Crystal; Space group; Theory; Result
tetragonal PdS; -; r2SCAN+rVV10; "lowest optical phonon frequency 86 cm⁻¹; maximum phonon frequency ω_max at Γ (with NAC) 395 cm⁻¹"
Al₂GaNi₂Si; I-42d, no. 122; r2SCAN, for the best-conducting or the mean polarisation; energy of the first plasmon for the polarisation of highest conductivity or averaged over polarisations 18.08 eV